Computed values

Compound	Space group	Theory	Onset of direct absorption at 1 per μm [eV]	Theoretical onset above band gap [eV]	Onset of direct absorption at 10 per μm [eV]	Direct absorption at 589 nm [per μm]	Efficiency of an ideal solar cell 0.5 μm thick by direct absorption [%]
Co3Tl2Cl8	C2/m	r2SCAN+U+rVV10 shifted to the HSE06 gap	3.83	0.10	4.80	0.00	0.3
NaSrScCl6	P-31c	r2SCAN+rVV10 shifted to the HSE06 gap	5.55	0.12	5.59	0.00	0.0
NbGa2LiO6	C2/c	r2SCAN shifted to the HSE06 gap	5.18	0.25	5.66	0.00	0.0
Ba4Mn3ThO12	R-3m	r2SCAN+U shifted to the HSE06 gap	4.21	0.13	4.35	0.00	0.0
CoZnGe2O6	P-1	r2SCAN+U shifted to the HSE06 gap	4.04	1.09	4.93	0.00	0.6
AuLi2NaO2	Pnnm	r2SCAN shifted to the HSE06 gap	4.17	0.56	4.37	0.00	0.0
NpZn2RbCl8	R-3	r2SCAN+rVV10 shifted to the HSE06 gap	4.92	1.04	5.10	0.00	0.0
C2H6Br2SSe	P21/c	r2SCAN+rVV10 shifted to the HSE06 gap	3.37	0.07	3.63	0.00	1.9
Na3AlV2O8	P-3m1	r2SCAN shifted to the HSE06 gap	4.91	0.07	5.05	0.00	0.0
C6H9BrN2O6P2	P-1	r2SCAN+rVV10 shifted to the HSE06 gap	3.75	0.04	3.79	0.00	0.4
phenakite-type ZnLiAsO4	-	r2SCAN shifted to the HSE06 gap	5.48	0.29	6.02	0.00	0.0
GdKCs2F6	I4/m	r2SCAN shifted to the HSE06 gap	8.90	0.57	9.73	0.00	0.0
Ag2TeO3	C2/m	r2SCAN+rVV10 shifted to the HSE06 gap	3.32	0.20	3.74	0.00	2.0
SnHfCa2O6	P21/c	r2SCAN shifted to the HSE06 gap	6.28	0.15	6.56	0.00	0.0
Ga2HfCl4F2	C2/m	r2SCAN+rVV10 shifted to the HSE06 gap	4.44	0.19	4.49	0.00	0.0
C18H14F4N2O2	P-1	r2SCAN+rVV10 shifted to the HSE06 gap	3.90	0.06	5.26	0.00	0.1
C12H18IN	P21	r2SCAN+rVV10 shifted to the HSE06 gap	4.50	0.03	4.60	0.00	0.0
In2Cs4S5	P-1	r2SCAN+rVV10 shifted to the HSE06 gap	3.49	0.21	4.12	0.00	1.5
LiNpO6P	P-1	r2SCAN shifted to the HSE06 gap	4.76	0.95	4.98	0.00	0.0
MgBiKF6	P-31c	r2SCAN shifted to the HSE06 gap	6.22	0.26	6.30	0.00	0.0
C36H42Cr	C2	r2SCAN+rVV10 shifted to the HSE06 gap	2.99	0.03	2.99	0.00	4.0
Bi2GeO5	Pnma	r2SCAN shifted to the HSE06 gap	4.29	0.67	4.79	0.00	0.0
KLi3FeC6O12	C2/c	r2SCAN+U shifted to the HSE06 gap	4.19	1.42	5.71	0.00	1.7
PuYCl6	C2	r2SCAN+rVV10 shifted to the HSE06 gap	3.70	0.14	6.00	0.00	0.3